Simulation summary

Q: What does transition-state theory on optB88-vdW//r²SCAN+rVV10 give for the reaction [C4H10O3P]* + Ru(chd)(CO)3 → [C4H10O3P]Ru(chd)(CO)2* + CO (Ru(chd)(CO)3 = tricarbonyl(1,3-cyclohexadiene)ruthenium) at a full inhibitor layer of butylphosphonic acid (bound by BuPO3H2 + OH* → PC4H10O3* + H2O; 0.7 per nm²) on methylated amorphous SiO<sub>2</sub> as a model for SiOCH, with 2.8 Si–CH<sub>3</sub> nm⁻² and 1.4 OH nm⁻² (1.45 nm² slab cell, gas phase at 10 Pa) (remark: not checked against measurements; an unconfirmed saddle; one patch of a glass that a learned potential made; the slab may have a lower form; with estimated vibrations)?
A: The k<sub>B</sub> T² d ln k/dT for the reaction from the adsorbed state at 250 °C is 2.37 eV, the decadic logarithm of the rate coefficient in s⁻¹ for reaction out of the adsorbed state at 250 °C is -11.3, the lg(k<sub>rev</sub>/s⁻¹), T = 250 °C is 3.3 and the log10 of the reaction probability at 250 °C is -21.9.